First-principles data

[optB88-vdW//r2SCAN+rVV10] Cu2O(100) with 5.6 bridging OH per nm² (a model of copper's native oxide), reaction Mo(MeCp)(CO)2(NO) → Mo(CO)2(NO)* + MeCp* (Mo(MeCp)(CO)2(NO) = dicarbonyl(methylcyclopentadienyl)(nitrosyl)molybdenum), 1.43 nm² cell (remark: not checked against measurements): reaction energy (from the separated reactants to the adsorbed products, with the surface annealed) = 0.67 eV
[r2SCAN-D4//ωB97X-D3(BJ)] electron-induced dipolar dissociation of gaseous CoFCl2 into Cl⁻ and CoFCl⁺ (remark: not checked against measurements): thermochemical threshold energy at 0 K = 9.25 eV
[RPBE-D3//r2SCAN+rVV10] HfCl4 adsorbed on the amorphous Ta2O5 surface carrying 4.7 OH per square nanometre, coverage 0.79 per nm², intact (remark: not checked against measurements; distant slab atoms move, so it may depend on the cell's size; one small patch, and a learned potential made the glass; the surface is metastable, as it has a lower form): adsorption energy (negative if bound) = -1.64 eV
[LAK ΔSCF on r2SCAN geometries] a-InGaZnO4 obtained at a quenching rate of 270 K ps⁻¹, Zn atom (neighbours O at 1.86, 1.94, 2.08 and 2.11 Å; nearest metal In at 3.02 Å; 2.69 Å from the defect) at an O vacancy (charge +2; the missing O was bonded to 1 In, 1 Ga and 1 Zn; nearest metals In at 2.6 Å, Zn at 2.7 Å, Zn at 2.8 Å, Ga at 2.9 Å and In at 3.1 Å) (remark: not checked against measurements; a learned potential made the glass; includes a lasting rearrangement of the glass; without the cell's charged background, about 0.2 eV higher per unit of positive charge): core-level Zn 2p binding-energy shift (relative to its element's mean in the defect-free film) = 0.68 eV
[r2SCAN+rVV10] wz-Al0.75Sc0.25N with a cation-site B concentration of 2.08%, stress-free, one quasi-random Al35Sc12BN48 cell, single domain (remark: not checked against measurements): elastic constant C11 = 333 GPa, elastic constant C12 = 152 GPa, elastic constant C13 = 131 GPa, elastic constant C33 = 248 GPa, elastic constant C44 = 108 GPa
[ωB97M-V//ωB97X-D3(BJ)] gas-phase dissociation Ru(CO)(CNMe)⁻ → Ru(CO) + CNMe⁻ (as loosely held pieces), CNMe: methyl isocyanide (remark: not checked against measurements; unsure, as CCSD(T) disagrees): dissociation energy at 0 K = 2.51 eV
[r2SCAN+rVV10] slab model of the orthorhombic Pca21 HfO2 (001) surface (free-standing, 6 cation layers), polar axis c, with 1 × (Cl⁻ added on the positive face and H⁺ added on the negative face) per 26 Å² cell (remark: not checked against measurements): mean bond length of O bound to 4 cations (at the polarization's positive face) = 2.18 Å, mean Bader charge of O bound to 4 cations (at the polarization's positive face) = -1.35 e
[DFT-PBEsol] Ce-doped antipolar orthorhombic Pbca HfO2 with 6.25% of the cation sites occupied by Ce, clamped to the polar phase's (001) plane at -3% biaxial strain, in its own lowest orientation, one quasi-random Hf30Ce2O64 cell (remark: not checked against measurements): shortest edge of the pseudocubic cell = 4.894 Å, middle edge of the pseudocubic cell = 5.090 Å, longest edge of the pseudocubic cell = 5.284 Å
[vdW-DF2] Ru(EtCp)2 adsorbed on bare Mo(110), coverage 0.89 per nm², intact (remark: partly dissociated, with a bond stretched by over 18%): shortest bond from adsorbate Ru to surface Mo = 2.71 Å
[r2SCAN+rVV10] suspended 4-cation-layer-thick TiO2 membrane cut parallel to the (100) plane of anatase (I41/amd), bare (remark: not checked against measurements; the k-mesh can miss a band edge): ionisation energy (mean of both faces) = 7.50 eV, electron affinity (mean of both faces) = 4.68 eV, calculated band gap (counting any surface states) = 2.82 eV
[DFT-r2SCAN] α-quartz SiO2 (P3221), C on O's site, charge +2, C1 symmetry, atom: the defect's C, with 1 O and 2 Si as neighbours (remark: further local modes may be missing): single-atom (Einstein) wavenumber (stiffest axis, with all other atoms held) = 1174 cm-1, single-atom (Einstein) wavenumber (middle axis, with all other atoms held) = 777 cm-1, single-atom (Einstein) wavenumber (softest axis, with all other atoms held) = 539 cm-1
[r2SCAN+rVV10] zinc-blende InAs (F-43m), Bi on In's site: Bader charge of the Bi atom (defect charge +2) = 0.63 e, Bader charge of the Bi atom (defect charge +1) = 0.67 e
[DFT-HSE06] β-silicon nitride (P63/m), point defect P_N, charge -1, spin 1/2, on the N site with 3 Si at a mean 1.74 Å, about C1 symmetry, nucleus: Si with 3 N at 1.75 to 1.76 Å, 1 P at 2.18 Å and 1 Si at 2.45 Å, with the most spin (remark: this charge is never the stable one): net spin on the atom (in its Voronoi cell) = 0.326 electrons, net s spin on the atom (in its PAW sphere) = 0.030 electrons, net p spin on the atom (in its PAW sphere) = 0.088 electrons, net d spin on the atom (in its PAW sphere) = 0.044 electrons
[r2SCAN+rVV10] hydroxylated wurtzite ZnO(0001) carrying 5.6 μ-OH per nm², after 5.5 HF per nm² were adsorbed, 1.08 nm² cell (remark: a rebuilt layer, which a real surface needn't reach; the polar slab has an unscreened field): mean Bader charge (added H bonded to 1 O) = 0.65 e, mean H-O bond length (added H bonded to 1 O) = 0.989 Å
[HSE06 (partly with r2SCAN force constants) + T-matrix and Boltzmann transport] cubic boron arsenide (F-43m), point defect Ga_B, neutral, 1e20 defects/cm³ (remark: the same calculation in r2SCAN missed its lab check): reduction of the lattice thermal conductivity at 300 K = 89 %, added thermal resistivity at 300 K = 4.8 m K/kW
[ωB97M-V/SMD//B3LYP-D4] H2O2-driven Ge–Si bond oxidation involving H3O⁺ in aqueous medium for a cluster mimicking SiGe (GeH2(SiH3)-SiH3), 3 further explicit waters, etchant at 1 mol/L, its parts already together, one-step oxidation (remark: this method missed its lab check): electronic energy of the reactant complex relative to the separated reactants = -23.8 kJ/mol, electronic energy of the product complex relative to the separated reactants = -461.1 kJ/mol
[PBE0-D3(BJ)//ωB97X-D3(BJ)] Ni + S dissociation channel of the isolated NiS molecule (remark: not checked against measurements): bond dissociation energy at 0 K = 3.35 eV
[transition-state theory on rev-vdW-DF2//r2SCAN+rVV10] Ir(111), with a quarter layer of O in fcc hollows (2×2), reaction Pt(MeCp)Me3 → C9H15Pt* + H* (dissociative adsorption), 1.02 nm² cell (remark: r2SCAN+rVV10 missed its lab check on barriers): log10 of the rate constant of crossing the barrier in s⁻¹ (from the adsorbed state, 100 °C) = 1.1, log10 of the rate constant of crossing the barrier in s⁻¹ (from the adsorbed state, 200 °C) = 3.6, log10 of the rate constant of crossing the barrier in s⁻¹ (from the adsorbed state, 300 °C) = 5.2, log10 of the rate constant of crossing the barrier in s⁻¹ (from the adsorbed state, 400 °C) = 6.3
[ωB97X-D3(BJ)] gaseous SiMe2(OSiH3), name: dimethyl(siloxo)silicon: Hirshfeld charge on the central Si atom = 0.34 e, Hirshfeld charge on each methyl ligand = -0.07 e, Hirshfeld charge on the siloxo ligand = -0.20 e, Hirshfeld spin population on the central Si atom = 0.72, Hirshfeld spin population on each methyl ligand = 0.09, Hirshfeld spin population on the siloxo ligand = 0.09
[r2SCAN-D4//ωB97X-D3(BJ)] OH⁻ formation from WF5(OH) by gas-phase DEA with loss of neutral WF5 (remark: not checked against measurements): thermochemical threshold energy at 0 K = 2.78 eV
[r2SCAN+rVV10] Ru(0001) with a terrace F density of 8.9 per nm², etch step *RuO + *F → RuOF(g) (the Ru is an adatom, and takes F from the terrace), 1.01 nm² cell (remark: a structure isn't fully relaxed): zero-point correction to the activation barrier (from the start of the path) = -0.01 eV
[DFT-r2SCAN] amorphous In-Zn oxide (In:Zn = 1:2), O atom (of those within 4 Å) whose 1s level changes most at an O vacancy (charge 0) (remark: such values missed their lab check; a learned potential made the glass; some sites may ionize in a larger cell; some sites aren't minima in HSE06; some sites include a lasting rearrangement of the glass): size of the quadrupole coupling C_Q of ¹⁷O (mean over 8 sites) = 3.71 MHz, size of the quadrupole coupling C_Q of ¹⁷O (lowest of 8 sites) = 1.62 MHz, size of the quadrupole coupling C_Q of ¹⁷O (highest of 8 sites) = 5.66 MHz, scatter (1σ) of the size of the quadrupole coupling C_Q of ¹⁷O (over 8 sites) = 1.57 MHz
[PBEsol (partly with r2SCAN force constants) + T-matrix and Boltzmann transport] cubic diamond (carbon), point defect O_C, charge -1, 1 unpaired electron, no free-carrier scattering, 1e20 defects/cm³ (remark: the same calculation in r2SCAN missed its lab check on dopants that give free carriers; leaves out scattering by the defect's spin or reorientation; rough, as its spin state depends on the k-points): lattice thermal conductivity at 300 K (with only the defect's mass change) = 1990 W/(m K), lattice thermal conductivity at 300 K (with only the defect's force-constant change) = 687 W/(m K)
[ωB97X-D3(BJ)] gaseous MoO(acac)2, name: bis(acetylacetonato)oxomolybdenum: shortest Mo-O distance (center to ligand) = 1.649 Å, longest Mo-O distance (center to ligand) = 2.084 Å, smallest O-Mo-O angle = 80 degrees, largest O-Mo-O angle = 138 degrees
[rev-vdW-DF2//r2SCAN+rVV10] clean (010) surface of orthorhombic NiSi (Pnma setting with b < a and b < c), etch step CH3Cl(g) → CH3 (on 1 Si) + Cl (on 1 Si) (CH3Cl breaking its C-Cl bond), 1.13 nm² cell (remark: not checked against measurements; the surface is metastable, as it has a lower form): adsorption energy before reaction (negative if bound) = -0.46 eV, reaction energy (from the separated reactants to the product) = -2.68 eV
[RPBE at r2SCAN's lattice] diamond cubic Si (Fd-3m), vacancy of Si next to interstitial F, charge -1, Cs symmetry, local vibrational mode: the only one, mainly a stretch of Si-F (remark: the ground state's spin is unsure): harmonic wavenumber (64-site cell, one k-point) = 723 cm-1
[HSE06 + Boltzmann transport with a constant mean free path] body-centered cubic rubidium, r2SCAN structure (remark: the same calculation in r2SCAN missed its lab check): ordinary weak-field Hall coefficient at 295 K (negative if electron-like) = -5.92 ×10⁻¹⁰ m³/C
[binary-encounter-Bethe (BEB) theory on Hartree-Fock orbitals with an ωB97M-V threshold] gaseous Sn(iPr), name: isopropyltin (remark: not checked against measurements): electron-impact ionization rate coefficient (Maxwellian electrons, kT = 2 eV) = 1.6e-15 m³/s, electron-impact ionization rate coefficient (Maxwellian electrons, kT = 3 eV) = 7.4e-15 m³/s, electron-impact ionization rate coefficient (Maxwellian electrons, kT = 5 eV) = 3.1e-14 m³/s, electron-impact ionization rate coefficient (Maxwellian electrons, kT = 10 eV) = 1.2e-13 m³/s
[scalar-relativistic ωB97M-V] isolated system of one neutral zinc atom and one neutral ruthenium atom, lowest electronic state found, relative to the separate atoms (remark: not checked against measurements): interaction energy (2.2 Å apart) = -0.236 eV, interaction energy (2.4 Å apart) = -0.398 eV
[BEEF-vdW on rescaled rev-vdW-DF2 geometries] Ni_Rh in RhAl(110) (Al/Rh-terminated, site depth 2.3 Å) (remark: the same calculation in rev-vdW-DF2 missed its lab check on pure metals): substitution energy (Ni taken from ferromagnetic solid Ni, Rh returned to solid Rh) = 0.92 eV, segregation energy (from the like site 4.3 Å deep, negative if this site is favored) = -0.19 eV
[DFT-r2SCAN] TaN (Fm-3m), in tension along [110], other stresses relaxed (remark: in r2SCAN the structure is unstable, or nearly so, even before it's strained): transverse strain (along [001], at 1% tensile strain) = 0.0 %, transverse strain (along [001], at 2.5% tensile strain) = -0.1 %, transverse strain (along [001], at 5% tensile strain) = -0.5 %, transverse strain (along [001], at 6.2% tensile strain) = -0.6 %, transverse strain (along [001], at 6.9% tensile strain) = -0.7 %, transverse strain (along [001], at 7.2% tensile strain) = -0.7 %
[RPBE//rev-vdW-DF2] scission of surface-bound SiCl2(CH3)2 into surface-bound SiCl2CH3 and CH3 on W(110) (remark: a lower path, on which other bonds change too, may exist; the reactant is unbound in this method, so this means little): activation barrier from the adsorbed reactant = 1.22 eV